DFT results

clean adatom-covered Si(111)-(2×2) surface, reaction Si2H6(g) → SiH3* + SiH3* (dissociative adsorption; SiH3 goes to the Si adatom and SiH3 to the Si rest atom) at an adatom and the nearest rest atom (bare Si and bare Si), 1.54 nm² surface cell
functional: rev-vdW-DF2//r²SCAN+rVV10
remark: r2SCAN+rVV10 missed its lab check on barriers
Ea (relative to the adsorbed state): 0.52 eV
transition state energy with respect to the isolated reactants: 0.12 eV
barrier for the reverse reaction: 2.10 eV
Ea,overall (largest energy increase from any state to a later one): 0.52 eV

amorphous SiO2 with 4.1 Si-CH3 groups/nm², reaction Ru(tmm)(CO)3 → RuC7H6O3(CH3)* (in which the surface's Si-C bond parts, with what it took from the surface in brackets; Ru(tmm)(CO)3 = tricarbonyl(trimethylenemethane)ruthenium), 1.45 nm² supercell
functional: rev-vdW-DF2//r²SCAN+rVV10
remark: r2SCAN+rVV10 missed its lab check on barriers; may include the release of crowding strain; one patch of a glass that a learned potential made; the saddle may be that of another motion; the slab may have a lower form
activation energy Ea referenced to the adsorbed state: 3.39 eV
TS energy relative to separated reactants: 2.91 eV